Calculated properties

Within r2SCAN, a-Si0.6La0.4O1.31N0.33 on top of 4H-SiC (remark: a learned potential made the glass) is found to have an insulator density of 4.18 g/cm³ and an insulator's optical permittivity of 3.26. Within r2SCAN+rVV10, the Mo(110)/BaHfN2(001) interface (remark: this method failed a lab check: work of separation) is found to have a work of separation of 0.827 J/m². the HfS2(0001)/La2O2S(0001) interface was studied in r2SCAN+rVV10 with HSE06 band edges, where its valence offset (film less substrate) equals -0.704 eV and its conduction offset (film less substrate) equals -2.94 eV. Within r2SCAN+rVV10, the Nb(110)/monoclinic Al2O3(100) interface (remark: this method failed a lab check: work of separation) is found to have a work of separation of 1.37 J/m². the BaMg2Sb2(0001)/YOF(0001) interface was studied in r2SCAN+rVV10 with HSE06 band edges, where its valence offset (film less substrate) equals 4.30 eV and its conduction offset (film less substrate) equals -1.20 eV. Within r2SCAN+rVV10, the TiSe(10-10)/bcc W(100) interface, coincidence cell 2 is found to have a work of separation of 3.61 J/m², a shortest distance across of 2.52 Å and a contact potential of -0.297 eV. Within r2SCAN, Fe3Pd4 (space group C2/m, monoclinic) is found to have a formation energy of -0.1 eV/atom. the Cr2AlC(0001)/WS2(0001) interface was studied in r2SCAN+rVV10 (remark: this method failed a lab check: work of separation), where its work of separation equals 1.81 J/m². bilayer TcCl3 was studied in r2SCAN+rVV10 (remark: this method failed a lab check: normal stiffness), where its normal stiffness equals 57.1 GPa/nm. MnPtAl (space group P63/mmc) was studied in r2SCAN, where its formation energy equals -0.8 eV/atom. the (51-1) eta2-CuAl surface (space group C2/m, monoclinic) was studied in r2SCAN, where its surface energy equals 1.4 J/m2. the Cu2CdSiTe4(103)/CaSc2O4(100) interface was studied in r2SCAN+rVV10, where its work of separation equals 0.641 J/m², its shortest distance across equals 1.91 Å and its interface dipole equals 1.16 eV. Within r2SCAN+rVV10 with HSE06 band edges, the Cs2Se3(110)/triclinic HfZrO4(101) [baddeleyite (-101)] interface, coincidence cell 2 is found to have a valence offset (film less substrate) of 2.73 eV and a conduction offset (film less substrate) of -0.998 eV. Within r2SCAN+rVV10, the ZrSe3(001)/BaSb2O6(10-11) interface is found to have a work of separation of 0.339 J/m², a shortest distance across of 3.03 Å and an interface dipole of -0.631 eV. the Hf3Si2(100)/tetragonal ZrO2(001) interface was studied in r2SCAN+rVV10 (remark: this method failed a lab check: work of separation), where its work of separation equals 2.19 J/m². Within r2SCAN+rVV10 with HSE06 band edges, a film of Hf3AlN(001) on ZnSe(110) (remark: this method failed a lab check: a barrier's change between two metals on one substrate) is found to have an electron barrier of 0.532 eV and a hole barrier of 1.81 eV. BaSnO3/PbHfO3 on PbHfO3(001) was studied in a dielectric-dependent hybrid + spin-orbit coupling (remark: this method failed a lab check: barrier for electrons), where its electron barrier from the first layer into the second equals 1.52 eV. Rh(111) on InTaO4(010) (wolframite structure) was studied in r2SCAN+rVV10, where its spacing equals 2.13 Å. Within r2SCAN+rVV10, the PtSi(101)/HfGeTe4(010) interface is found to have a shortest distance across of 2.55 Å and an interface dipole of 0.423 eV. the HfS2(0001)/Cu2ZnSiS4(010) interface was studied in r2SCAN+rVV10 with HSE06 band edges, where its valence offset (film less substrate) equals -0.827 eV and its conduction offset (film less substrate) equals -1.68 eV. Within r2SCAN+rVV10, R-3 BiI3(01-12) on F-43m InP(111)A, fit 2 is found to have a work of separation of 0.634 J/m², a shortest distance across of 2.49 Å and an interface dipole of 0.104 eV. P-3m1 La2O2S(0001) on P63/mmc WS2(0001) was studied in r2SCAN+rVV10 with HSE06 band edges, where its valence offset (film less substrate) equals -0.235 eV and its conduction offset (film less substrate) equals 2.34 eV. Within r2SCAN+rVV10 with HSE06 band edges, the Ca3SiO(001)/MnF2(100) interface is found to have a valence offset (film less substrate) of 3.13 eV and a conduction offset (film less substrate) of -1.13 eV. Within r2SCAN+rVV10, Fd-3m Si(100) on Ibam SiS2(110) is found to have a work of separation of 0.294 J/m², a shortest distance across of 2.19 Å and an interface dipole of -0.0156 eV.